Calculated properties

CoNi3Si4 (R3), Al incorporated on the Si sublattice (next to 1 Co, 6 Ni and 6 Si), 25% Al doping by DFT-PBEsol (remark: doubtful: the average over energy may be far from the value at the Fermi level itself, and can even change the other way) => density of states within about 0.4 eV of the Fermi level 0.339 states/eV per atom
AlCu3 (P2_1/m) by DFT-PBEsol => energy of formation -0.11 eV per atom [observed: AlCu3 (phase not stated): formation enthalpy = -16.8 kcal/mol (298 K)]
alpha-LiFeO2-type InLiO2(110) surface, slab thickness = 9.2 Å by DFT-r2SCAN => theoretical smallest direct gap 2.108 eV
Co2Fe3Ni(010) surface (Cmmm), slab thickness = 5.8 Å by DFT-PBE => mean distance to the nearest neighbour 2.425 Å, distance between the film's outermost nuclei 4.011 Å, shortest distance between two atoms 2.382 Å
B27 SiTi(010) surface, slab thickness = 7.3 Å by DFT-PBEsol => work function 4.01 eV
Al7Cu (Pmmm), neutral vacant Al site (site 1 of 4), aluminum-rich, 32 atoms/cell by DFT-PBEsol => defect formation energy 0.64 eV
TiGeSi (C2/c), (001) surface, 10.9 Å film by DFT (LDA) => surface energy 2.05 J/m²
Ba2O3Pd(100) surface (Immm), slab thickness = 7.7 Å by DFT-r2SCAN => surface energy 1.03 J/m²
ordered W0.5Mo0.5O2 (Cm) by DFT-PBE (remark: doubtful: it includes the strain energy of another functional's geometry) => energy of formation -1.92 eV per atom
C3Si8Sn (Cm) by PET-OMat-S (machine-learned potential) => shear modulus (Hill average) 38.20 GPa, Young's modulus (Hill average) 96.14 GPa, highest zone-centre vibration of the computed cell 994.0 cm⁻¹, Poisson's ratio (Hill average) 0.258, longitudinal speed of sound in a polycrystal 6.242 km/s, transverse speed of sound in a polycrystal 3.563 km/s
Ge2HfSi2Ti (F222), Ta incorporated on the Ti sublattice, 1 in every 6 substituted by r2SCAN+SOC => density of states within about 0.4 eV of the Fermi level 0.301 states/eV per atom
GeHfO4 (P63mc), Bi substituting for Ge, 1 in 6 by SevenNet-l3i5 (machine-learned potential) => substitution energy 3.34 eV
O4WZn (P2/c), Ta incorporated on the W sublattice, 1 in every 4 substituted by DFT-PBE => theoretical widest gap near the Fermi level 2.912 eV, theoretical gap between filled and empty levels 0.000 eV
ordered Ge0.25Si0.75(001) surface (C2/m), H-capped slab of thickness 20.0 Å by HSE06@PBE => electron affinity 3.54 eV
CdHgSSe(11-20) surface (P3m1), slab thickness = 8.4 Å by DFT (LDA) => mean distance to the nearest neighbour 2.492 Å, distance between the film's outermost nuclei 6.928 Å, shortest distance between two atoms 2.431 Å
In3As2Sb (I-4m2), (100) surface, 6.6 Å film by DFT-HSE06 => ionization potential 5.06 eV